When Ca on Hf's site next to W on Hf's site in monoclinic HfO2 in P21/c (charge -1, spin 1/2, about C1 symmetry, nucleus: Ca with 7 O at 2.20 to 2.41 Å, part of the defect, 3.28 Å from the atom with the most spin) is calculated with PBEsol on HSE06 geometries, the quadrupole coupling constant e²qQ/h of ⁴³Ca is -1.82 MHz and the atomic spin population (Voronoi partitioning) is 0.001 electrons.

We ran r²SCAN on HSE06 geometries on the Ca–Ca complex (CaAl–CaAl) in wurtzite AlN in P6₃mc (charge +1, spin 3/2, about C1 symmetry, nucleus: Ca with 5 N at 2.16 to 2.73 Å, part of the defect, 2.28 Å from the atom with the most spin) (remark: the ground state is unsure) and found that its quadrupole coupling constant e²qQ/h of ⁴³Ca is 3.21 MHz and its atomic spin population (Voronoi partitioning) is 0.062 electrons.

When the vacancy–Ca complex (VGa–CaGa) in beta-Ga₂O₃ in C2/m (charge -1, spin 1/2, on the Ga site with 4 O at a mean 1.84 Å and the Ga site with 6 O at a mean 2.00 Å, about C1 symmetry, nucleus: Ca with 7 O at 2.16 to 2.83 Å, part of the defect, 2.37 Å from the atom with the most spin) is calculated with r²SCAN on HSE06 geometries, the quadrupole coupling constant e²qQ/h of ⁴³Ca is -4.68 MHz and the atomic spin population (Voronoi partitioning) is 0.001 electrons.